First-principles data

Sb2SeTe2 (P-1), As substituting for Se (6-fold site), 1 in 6 by HSE06+D3(BJ) (remark: doubtful: it includes the strain energy of another functional's geometry) -> substitution energy 1.04 eV
monoclinic NbSn2S6 (C2/m) by LDA -> density of states within about 0.4 eV of the Fermi level 0.289 states/eV per atom